First-principles data

formula, space group, system, method, remark, result
ScTiSnN, P6_3mc, -, r2SCAN meta-GGA, -, lattice parameter a 3.203 Å; cell parameter along the c axis 13.99 Å; density 6.028 g/cc; avg. NN distance rNN 2.353 Å
LuMoO4Cl, P-1, +2% biaxial strain in the (001) plane, optB88-vdW, -, calculated Eg 2.65 eV
CdNbNi2, P4/mmm, -, BEEF-vdW, -, bulk elastic modulus 129 GPa
Li2BaCaP2, P-3m1, -, HSE06 hybrid DFT, -, lattice parameter a 4.407 Å; cell parameter along the c axis 7.827 Å; density 3.195 g/cc; avg. NN distance rNN 2.754 Å
TiNbNi, I4mm, -, DFT (PBEsol), -, Debye temperature from elastic constants 330.3 K
Ba4N2HCl, R-3m, -, r2SCAN+D3(BJ)-ATM, -, εs 52.1
Nb2CrMn, Fm-3m, "+2% uniaxial strain along [001], other dimensions held", DFT-LDA, -, calculated Eg 0.00 eV
YMnIr2Al, I-4m2, -, DFT (PBEsol), not the ground state, total magnetic moment per atom 0.69 μB per atom
HfGeO4, Cmmm, at 20 GPa, r2SCAN meta-GGA, -, longest Ge–neighbour distance in the first coordination sphere 1.912 Å; volumetric change -6.813 %
Ag10SiGe, Imm2, -, PET-OMat-S (machine-learned potential), -, mean atomic volume 17.5 Å3/atom
CaAu2AgZn2, P-3m1, -1% biaxial strain in the (0001) plane, r2SCAN+SOC, -, mean density of states in a window of roughly ±0.2 eV centred on EF 0.339 states/eV per atom; mean biaxial stress (tension positive) -1.825 GPa
Rb2K2Sr3CaP4, Fmm2, -, MACE-MPA-0+D3(BJ) (machine-learned potential), -, formation enthalpy -0.75 eV per atom
Mg2Cd3Se2Te3, Imm2, at 2 GPa, r2SCAN meta-GGA, -, εs 8.6
Ba4SnSiS8, Pm, -, r2SCAN meta-GGA, -, mean bond length at the Si site for 4-fold coordination 2.134 Å; mean bond length at the Sn site for 4-fold coordination 2.374 Å
Ti4RuCu, P4/mmm, on the lattice of Ti4RuAg, r2SCAN meta-GGA, -, "bulk resistivity × MFP, c direction 48.17 10⁻¹⁶ Ω m²"
Ag3TaSSe3, R3m, -1.5% biaxial strain in the (0001) plane, DFT (PBEsol), -, strain energy per atom 1.409 meV per atom; mean biaxial stress (tension positive) -0.512 GPa
ScZn3GaSe6, R3m, -, r2SCAN meta-GGA, -, density 5.002 g/cc; avg. NN distance rNN 2.457 Å; lattice parameter a 3.964 Å; cell parameter along the c axis 57.42 Å
VRuSi, I4mm, -, DFT (PBEsol), -, Debye temperature from elastic constants 544.8 K
NaAuTe, F-43m, -, AM05, without LO-TO splitting, ω_max(Γ) 202 1/cm
RbMgH2F, P4/mmm, -, PET-MAD-S 1.6 (machine-learned potential), -, VRH shear modulus G 39.00 GPa; Hill Young's modulus EH 90.70 GPa; C11 73.02 GPa; C12 25.65 GPa; C13 25.07 GPa; C33 112.8 GPa
MgGa2S3Se, P1, -, r2SCANh, -, calculated lowest direct band-gap energy E_dir 3.701 eV
HfZr3N2, Amm2, -, DFT (PBEsol), -, formation enthalpy -1.37 eV per atom
InSbTeSSe, Pm, -, r2SCAN+D3(BJ), -, mean bond length at the S site for 4-fold coordination 2.856 Å; mean bond length at the Te site for 4-fold coordination 2.954 Å
C54 RuAl2, -, -, HSE06 hybrid DFT, -, calculated lowest direct band-gap energy E_dir 1.738 eV
Sr2CdAsSb, Cmc2_1, "+1.5% biaxial strain in the (010) plane, other dimensions held", DFT (PBEsol), -, strain energy per atom 4.139 meV per atom; mean biaxial stress (tension positive) 1.410 GPa
Li2Cd2PAs, R3m, -, r2SCAN meta-GGA, -, density 4.832 g/cc; avg. NN distance rNN 2.657 Å; lattice parameter a 4.376 Å; cell parameter along the c axis 21.43 Å; avg. NN distance at the As site (8 neighbors) 2.698 Å
HfCrSi2C4, P3m1, on the lattice of HfTaSi2C4, r2SCAN+rVV10, -, total magnetic moment per atom 0.25 μB per atom
B2NP, P3m1, -, PET-OMAD-S (machine-learned potential), without LO-TO splitting, ω_max(Γ) 964 1/cm
TiCo2Pt, P4/mmm, -2.25% biaxial strain in the (001) plane, LDA (VWN), -, mean density of states in a window of roughly ±0.2 eV centred on EF 0.966 states/eV per atom; average vF 2.357 10⁵ m/s; spin polarization ratio near the Fermi energy -54.58 %; largest atomic spin magnetic moment 1.030 μB
MgLu2SiO6, R-3, -, DFT (PBEsol), -, VRH shear modulus G 75.23 GPa; Hill Young's modulus EH 194.2 GPa; C11 318.8 GPa; C12 125.1 GPa; C13 54.39 GPa
TaMoSe3Te, P3m1, -, optB88-vdW, without LO-TO splitting, ω_max(Γ) 295 1/cm
Pd3Cu2Ge, Cmmm, -, HSE06 hybrid DFT, -, calculated Eg 0.00 eV